| compound | symmetry | system | theory | energy relative to the unstrained structure [meV per atom] | tension-positive uniaxial stress [GPa] |
|---|---|---|---|---|---|
| rhombohedral ordered Sc0.75In0.25N | R-3m | uniaxial [0001] strain of -4.5% | DFT (PBEsol) | 26.36 | -15.74 |